Calculated properties

Within HSE06 + SOC, AgHg2AlSe4 in I-42m is found to have a S (undoped, τ ∝ 1/DOS, 600 K) of -736 μV/K and a S (undoped, τ ∝ 1/DOS, 900 K) of -467 μV/K.
Within HSE06 + SOC, hole carriers in orthorhombic barium indium oxide is found to have an absolute Seebeck coefficient S(T = 900 K) at doping level N = 1e+18 cm⁻³ of 614 μV/K, an absolute Seebeck coefficient S(T = 900 K) at doping level N = 1e+19 cm⁻³ of 416 μV/K, an absolute Seebeck coefficient S(T = 900 K) at doping level N = 1e+20 cm⁻³ of 218 μV/K and an absolute Seebeck coefficient S(T = 900 K) at doping level N = 1e+21 cm⁻³ of 48 μV/K.
CuErBaS₃ in Cmcm, no. 63 was studied in r²SCAN, where its formation enthalpy equals -2.00 eV/atom.
Heusler CrRu₂Ge was studied in r²SCAN (remark: may be too low, without LO-TO splitting), where its frequency of the highest phonon mode equals 340 cm-1.
MnCsP₄O₁₂ in P2₁, no. 4 was studied in r2SCAN+U and HSE06, where its static relative permittivity equals 5.9.
Within r²SCAN, SbO₅As in P2₁2₁2₁, no. 19 is found to have a Sb RMS displacement per axis at 0 K of 0.030 Å, an As RMS displacement per axis at 0 K of 0.035 Å and an O RMS displacement per axis at 0 K of 0.058 Å.
Within r2SCAN and HSE06, hexagonal perovskite Ru₂TmBa₃O₉ is found to have a centre of the most intense infrared absorption band of 602 cm-1, an integrated molar absorption coefficient of the strongest IR band of 4025 km/mol, a combined IR intensity of all vibrational modes of 16434 km/mol and a frequency of the highest polar LO mode of 730 cm-1.
α-aluminum trihydride was studied in HSE06, where its ε∞ equals 4.09, its RI equals 2.02, its birefringence equals 0.033, its R (below Eg) equals 0.114 and its electronic contribution to the polarizability equals 4.04 Å³ per formula unit.
LaIrSbO6 in P312 was studied in PBEsol+U, where its frequency of the highest polar LO mode equals 664 cm-1.
TaSrSbO₆ in P-31c, no. 163 was studied in r²SCAN, where its centre of the most intense infrared absorption band equals 462 cm-1, its integrated molar absorption coefficient of the strongest IR band equals 3125 km/mol, its combined IR intensity of all vibrational modes equals 7280 km/mol and its frequency of the highest polar LO mode equals 703 cm-1.
Holes in layered antiperovskite Li7O2Br3 in I4/mmm was studied in r2SCAN + SOC, where its absolute Seebeck coefficient S(T = 600 K) at doping level N = 1e+18 cm⁻³ equals 797 μV/K, its absolute Seebeck coefficient S(T = 600 K) at doping level N = 1e+19 cm⁻³ equals 599 μV/K, its absolute Seebeck coefficient S(T = 600 K) at doping level N = 1e+20 cm⁻³ equals 401 μV/K and its absolute Seebeck coefficient S(T = 600 K) at doping level N = 1e+21 cm⁻³ equals 211 μV/K.
LiNdTi2O6 in Pmc21 was studied in r²SCAN, where its most intense Raman peak equals 600 cm-1, its percentage of the total Raman spectral area in the strongest line equals 10, its Raman scattering efficiency of the most intense mode equals 390 ×10⁻⁹ per cm per sr, its combined scattering efficiency of all Raman-active modes equals 3800 ×10⁻⁹ per cm per sr and its average electronic dielectric constant equals 5.16.
Mo₃S₄ in R-3, no. 148 was studied in r²SCAN, where its energy of the highest-frequency phonon mode equals 50 meV.
Within r2SCAN+U, VB2O4 in C2/c (remark: without LO-TO splitting) is found to have a highest phonon wavenumber at q = 0 (without LO–TO splitting) of 1130 cm-1.
Ba3ZnNb2O9 in P-3m1 was studied in r²SCAN, where its Ba RMS displacement per axis at 298 K equals 0.079 Å, its Zn RMS displacement per axis at 298 K equals 0.080 Å, its Nb RMS displacement per axis at 298 K equals 0.058 Å and its O RMS displacement per axis at 298 K equals 0.086 Å.
MnCo₂S₄ in Fd-3m, no. 227 was studied in r²SCAN, where its frequency of the highest phonon mode equals 408 cm-1, its ⟨ωph⟩ equals 267 cm-1, its Debye temperature θD from the average phonon frequency equals 512 K, its maximum phonon gap equals 0 cm-1, its zero-point energy equals 49.6 meV atom⁻¹ and its gravimetric heat capacity at constant volume (298 K) equals 0.500 kJ/(kg K).